Simulation summary

When hydrogen interstitial defect in a-In-Sn-O, In/Sn = 5/1 (155-atom sample no. 5, Fermi level at the conduction band minimum, against ½H2) is calculated with r2SCAN (remark: a learned potential made the glass; not checked against measurements), the site-minimum formation energy, charge +1 is -1.77 eV, the energy of formation at the most favourable site (charge -1, only the hydride included at -1) is 1.75 eV and the formation energy at the energetically preferred site for a hydroxyl beside a pair of trapped electrons, net charge -1 is 1.02 eV.
We ran HISS on interstitial H in amorphous In-Hf-Zn-O with an In:Hf:Zn atomic ratio of 3:1:2 (145-atom sample no. 4, Fermi level at the conduction band minimum, against ½H2) (remark: a learned potential made the glass; not checked against measurements) and found that its site-minimum formation energy, charge +1 is -0.49 eV and its energy of formation at the most favourable site (charge -1, only the hydride included at -1) is -0.12 eV.
When interstitial H in amorphous In-Si oxide (In:Si = 14:1) (152-atom sample no. 1, Fermi level at the conduction band minimum, against ½H2) is calculated with r2SCAN (remark: a learned potential made the glass; not checked against measurements), the site-minimum formation energy, charge +1 is -1.59 eV and the energy of formation at the most favourable site (charge -1, only the hydride included at -1) is 1.20 eV.
When interstitial H in amorphous In-Sn-Zn-O with an In:Sn:Zn atomic ratio of 3:1:2 (145-atom sample no. 5, Fermi level at the conduction band minimum, against ½H2) is calculated with HSE06 (relaxed in HSE06) (remark: a learned potential made the glass; not checked against measurements), the site-minimum formation energy, charge +1 is -1.47 eV and the energy of formation at the most favourable site (charge -1, only the hydride included at -1) is 1.15 eV.
When a-SnO$_{2}$:H_i (156-atom sample no. 4, Fermi level at the conduction band minimum, against ½H2) is calculated with HISS (remark: a learned potential made the glass; not checked against measurements; includes a lasting rearrangement of the glass), the formation energy at the energetically preferred site for a hydroxyl beside a pair of trapped electrons, net charge -1 is -1.34 eV.
When hydrogen interstitial defect in a-In-Sn-O, In/Sn = 9/1 (153-atom sample no. 2, Fermi level at the conduction band minimum, against ½H2) is calculated with HSE06 (relaxed in HSE06) (remark: a learned potential made the glass; not checked against measurements), the site-minimum formation energy, charge +1 is -1.60 eV, the energy of formation at the most favourable site (charge -1, only the hydride included at -1) is 1.07 eV and the formation energy at the energetically preferred site for a hydroxyl beside a pair of trapped electrons, net charge -1 is 0.54 eV.